Calculated properties

Q: What does DFT-PBEsol give for Hg3S2Te3Zn2 in Imm2?
A: The bulk elastic modulus is 52 GPa.

Task: estimate the DFT-HSE06 result for AgGa3Ir4 in P4/mmm.
Answer: calculated band-gap energy 0.00 eV

Task: estimate the DFT-HSE06 result for Cs2MgS4Sn in I-42m.
Answer: calculated band-gap energy 3.57 eV

Task: estimate the DFT (LDA) result for TaPt2Al2Ge in I4/mmm.
Answer: electronic density of states near the Fermi level (within about 0.4 eV) 0.424 states/eV per atom

Task: estimate the MACE-MPA-0 (machine-learned potential) result for TiV3Si2C6 in P3m1.
Answer: VRH shear modulus G 64.50 GPa, Young's modulus (Voigt–Reuss–Hill average) 171.1 GPa, elastic tensor component C11 288.9 GPa, elastic tensor component C12 130.8 GPa, elastic tensor component C13 114.9 GPa and elastic tensor component C33 204.0 GPa

Q: What does DFT-PBEsol give for AlLa2Si in Amm2?
A: The electronic density of states near the Fermi level (within about 0.2 eV) is 0.750 states/eV per atom.

Task: estimate the PBEsol+SOC result for β-O in R-3m.
Answer: net spin moment 1.00 Bohr magnetons per atom

Q: What does rev-vdW-DF2 give for PtRe2Se2Te4 in P-6m2?
A: The E_form is 0.17 eV per atom.

Q: What does MVS give for AlAs3Ga3N in R3m?
A: The electronic density of states near the Fermi level (within about 0.2 eV) is 0.043 states/eV per atom.

Q: What does DFT-r2SCAN give for Al2Co4NiRu in R-3m?
A: The electronic density of states near the Fermi level (within about 0.2 eV) is 0.269 states/eV per atom and the largest local magnetic moment (spin contribution) is 1.591 μ_B.

Q: What does DFT-PBEsol give for As5Ga6P in R3?
A: The calculated minimum direct band gap is 0.646 eV.

Task: estimate the DFT-HSE06 result for O3PbPt in Cmcm.
Answer: E_form -0.74 eV per atom

Task: estimate the DFT-r2SCAN result for Sc3InAlN5 in R3m (-0.75% biaxial strain in the (10-10) plane).
Answer: hole effective mass m_h* harmonically averaged over directions 0.651 mₑ, elastic strain energy 1.957 meV/atom and mean in-plane stress σ_∥ (positive = tensile) -3.509 GPa

Task: estimate the DFT-PBEsol result for HfMgO5Ti in Cmc21 (under biaxial strain of +1.6% in the (001) plane) (remark: doubtful).
Answer: CBM effective mass 2.74 mₑ

Q: What does DFT-PBEsol give for Ga2MnNi3 in P-3m1 (120° spin spiral)?
A: The mean nearest-neighbour distance is 2.446 angstrom.

Task: estimate the vdW-DF-cx result for CaO5Pb2 in C2/c.
Answer: hole effective mass m_h* harmonically averaged over directions 1.635 mₑ